crystal, symmetry, theory, remark, result
Pb3Co2La2GeSi2, "C2, no. 5", MACE-MPA-0 (machine-learned potential), -, Voigt–Reuss–Hill shear modulus 24.27 GPa; Young's modulus (Voigt–Reuss–Hill average) 65.47 GPa; highest Gamma-point phonon wavenumber of the calculated cell 352.6 cm⁻¹; mixing enthalpy with respect to I4mm LaCoGe2Si and I4mm LaCoPb2Si 38.3 meV atom⁻¹; Poisson's ratio (Voigt–Reuss–Hill average) 0.349; isotropic aggregate VP 3.517 km/s
NbTaO5, "Cm, no. 8", AM05, -, Voigt–Reuss–Hill shear modulus 28.76 GPa; Young's modulus (Voigt–Reuss–Hill average) 76.48 GPa; mixing enthalpy with respect to C2/m Nb2O5 and C2/m Ta2O5 0.291 meV atom⁻¹; Poisson's ratio (Voigt–Reuss–Hill average) 0.330; isotropic aggregate VP 4.821 km/s; transverse acoustic velocity vT in polycrystalline form 2.430 km/s
InAgMg2S4, "Cm, no. 8", PET-OMat-S (machine-learned potential), -, Voigt–Reuss–Hill shear modulus 17.02 GPa; Young's modulus (Voigt–Reuss–Hill average) 45.84 GPa; Poisson's ratio (Voigt–Reuss–Hill average) 0.347; isotropic aggregate VP 4.590 km/s; transverse acoustic velocity vT in polycrystalline form 2.222 km/s; elastic-constant Debye temperature TD 257.5 K
FeYGe2, "R-3m, no. 166", r2SCAN meta-GGA, not the ground state; doubtful, Voigt–Reuss–Hill shear modulus 34.30 GPa; Young's modulus (Voigt–Reuss–Hill average) 91.72 GPa; elastic constant C11 189.3 GPa; elastic constant C12 81.89 GPa; elastic constant C13 55.47 GPa; elastic constant C33 115.9 GPa
PdIrLa, "Imma, no. 74", PET-OMAD-S (machine-learned potential), -, Voigt–Reuss–Hill shear modulus 43.93 GPa; Young's modulus (Voigt–Reuss–Hill average) 119.4 GPa; Poisson's ratio (Voigt–Reuss–Hill average) 0.359; isotropic aggregate VP 3.959 km/s; transverse acoustic velocity vT in polycrystalline form 1.856 km/s; elastic-constant Debye temperature TD 233.2 K
Nb4VGe3, I4/mcm, PET-MAD-S 1.6 (machine-learned potential), -, Voigt–Reuss–Hill shear modulus 95.32 GPa; Young's modulus (Voigt–Reuss–Hill average) 241.4 GPa; elastic constant C11 320.4 GPa; elastic constant C12 112.8 GPa; elastic constant C13 94.52 GPa; elastic constant C33 305.2 GPa
AgCuBa2As2, "Amm2, no. 38", PET-MAD-S 1.6 (machine-learned potential), -, Voigt–Reuss–Hill shear modulus 18.69 GPa; Young's modulus (Voigt–Reuss–Hill average) 48.49 GPa; highest Gamma-point phonon wavenumber of the calculated cell 302.3 cm⁻¹; Poisson's ratio (Voigt–Reuss–Hill average) 0.297; isotropic aggregate VP 3.477 km/s; transverse acoustic velocity vT in polycrystalline form 1.869 km/s
Al3GaN2P2, "Cm, no. 8", DFT (PBEsol), -, Voigt–Reuss–Hill shear modulus 58.73 GPa; Young's modulus (Voigt–Reuss–Hill average) 151.0 GPa; Poisson's ratio (Voigt–Reuss–Hill average) 0.286; empirical Vickers hardness estimate 8.868 GPa; isotropic aggregate VP 7.665 km/s; transverse acoustic velocity vT in polycrystalline form 4.197 km/s
Pd5Fe4, "I4/mmm, no. 139", PET-OMat-S (machine-learned potential), doubtful: the cell is unstable against strain in DFT, Voigt–Reuss–Hill shear modulus 52.44 GPa; Young's modulus (Voigt–Reuss–Hill average) 141.1 GPa; elastic constant C11 235.2 GPa; elastic constant C12 96.66 GPa; elastic constant C13 128.5 GPa; elastic constant C33 186.9 GPa
AlCu2Co2, "I4/mmm, no. 139", EAM (force field), -, Voigt–Reuss–Hill shear modulus 30.14 GPa; Young's modulus (Voigt–Reuss–Hill average) 81.71 GPa; elastic constant C11 111.4 GPa; elastic constant C12 97.34 GPa; elastic constant C13 94.80 GPa; elastic constant C33 91.58 GPa
TlCl3, C2/m, PET-OMat-S+D3(BJ) (machine-learned potential), -, Voigt–Reuss–Hill shear modulus 6.01 GPa; Young's modulus (Voigt–Reuss–Hill average) 15.64 GPa; Poisson's ratio (Voigt–Reuss–Hill average) 0.301
full-Heusler AuBa2Sb, -, PBE0-1/3, -, Voigt–Reuss–Hill shear modulus 19.86 GPa; Young's modulus (Voigt–Reuss–Hill average) 49.74 GPa; Poisson's ratio (Voigt–Reuss–Hill average) 0.252; isotropic aggregate VP 2.934 km/s; transverse acoustic velocity vT in polycrystalline form 1.689 km/s; elastic-constant Debye temperature TD 170.1 K
In2Al3As5, Cm, PET-MAD-S 1.6 (machine-learned potential), -, Voigt–Reuss–Hill shear modulus 33.75 GPa; Young's modulus (Voigt–Reuss–Hill average) 85.88 GPa; Poisson's ratio (Voigt–Reuss–Hill average) 0.272; empirical Vickers hardness estimate 5.096 GPa; isotropic aggregate VP 4.864 km/s; transverse acoustic velocity vT in polycrystalline form 2.721 km/s
CdMg3Ge2, "Pn-3m, no. 224", PET-OMat-S (machine-learned potential), -, Voigt–Reuss–Hill shear modulus 25.23 GPa; Young's modulus (Voigt–Reuss–Hill average) 63.56 GPa; highest Gamma-point phonon wavenumber of the calculated cell 270.2 cm⁻¹; mixing enthalpy with respect to Fm-3m Mg2Ge and Fm-3m Cd2Ge -2.353 meV atom⁻¹; Poisson's ratio (Voigt–Reuss–Hill average) 0.260; isotropic aggregate VP 4.377 km/s
Cs2CdPb, Cmcm, PET-OMat-S (machine-learned potential), -, Voigt–Reuss–Hill shear modulus 4.28 GPa; Young's modulus (Voigt–Reuss–Hill average) 11.01 GPa; Poisson's ratio (Voigt–Reuss–Hill average) 0.285; isotropic aggregate VP 1.721 km/s; transverse acoustic velocity vT in polycrystalline form 0.943 km/s; elastic-constant Debye temperature TD 84.70 K
TiScBa2O6, "Fm-3m, no. 225", MACE-MPA-0 (machine-learned potential), -, Voigt–Reuss–Hill shear modulus 66.99 GPa; Young's modulus (Voigt–Reuss–Hill average) 173.1 GPa; elastic constant C11 238.6 GPa; elastic constant C12 88.59 GPa; elastic constant C44 62.13 GPa; Poisson's ratio (Voigt–Reuss–Hill average) 0.292
Ga2In4SbP5, "C2/m, no. 12", PET-OMat-S (machine-learned potential), -, Voigt–Reuss–Hill shear modulus 27.11 GPa; Young's modulus (Voigt–Reuss–Hill average) 71.30 GPa; highest Gamma-point phonon wavenumber of the calculated cell 232.2 cm⁻¹; Poisson's ratio (Voigt–Reuss–Hill average) 0.315; isotropic aggregate VP 4.176 km/s; transverse acoustic velocity vT in polycrystalline form 2.170 km/s
Al2GaIn2Sb5, "I-4m2, no. 119", DFT (PBEsol), -, Voigt–Reuss–Hill shear modulus 25.44 GPa; Young's modulus (Voigt–Reuss–Hill average) 65.02 GPa; elastic constant C11 88.01 GPa; elastic constant C12 21.42 GPa; elastic constant C13 37.05 GPa
Hg2Cd3STe4, "R3m, no. 160", PET-OMat-S (machine-learned potential), -, Voigt–Reuss–Hill shear modulus 13.87 GPa; Young's modulus (Voigt–Reuss–Hill average) 36.89 GPa; elastic constant C11 58.59 GPa; elastic constant C12 26.33 GPa; elastic constant C13 23.34 GPa; elastic constant C33 62.53 GPa
Ga5VTi4, "P4/mmm, no. 123", SevenNet-0 (machine-learned potential), -, Voigt–Reuss–Hill shear modulus 31.69 GPa; Young's modulus (Voigt–Reuss–Hill average) 88.18 GPa; elastic constant C11 146.1 GPa; elastic constant C12 121.0 GPa; elastic constant C13 124.5 GPa; elastic constant C33 211.2 GPa
ZrScMg, "P4/nmm, no. 129", PET-OMat-S (machine-learned potential), -, Voigt–Reuss–Hill shear modulus 25.01 GPa; Young's modulus (Voigt–Reuss–Hill average) 64.95 GPa; elastic constant C11 92.39 GPa; elastic constant C12 24.02 GPa; elastic constant C13 47.13 GPa; elastic constant C33 63.04 GPa
half-Heusler BiMgLi, "F-43m, no. 216", PET-OMAD-S (machine-learned potential), -, Voigt–Reuss–Hill shear modulus 20.83 GPa; Young's modulus (Voigt–Reuss–Hill average) 50.94 GPa; elastic constant C11 52.87 GPa; elastic constant C12 19.52 GPa; elastic constant C44 24.17 GPa; Poisson's ratio (Voigt–Reuss–Hill average) 0.223
Co5Rh2Ir, "I4/mmm, no. 139", MACE-MPA-0 (machine-learned potential), -, Voigt–Reuss–Hill shear modulus 121.5 GPa; Young's modulus (Voigt–Reuss–Hill average) 309.5 GPa; elastic constant C11 410.8 GPa; elastic constant C12 97.10 GPa; elastic constant C13 175.2 GPa; elastic constant C33 331.2 GPa
NbGaO4, "Pnc2, no. 30", DFT (PBEsol), -, Voigt–Reuss–Hill shear modulus 69.08 GPa; Young's modulus (Voigt–Reuss–Hill average) 184.9 GPa; Poisson's ratio (Voigt–Reuss–Hill average) 0.338; isotropic aggregate VP 6.914 km/s; transverse acoustic velocity vT in polycrystalline form 3.420 km/s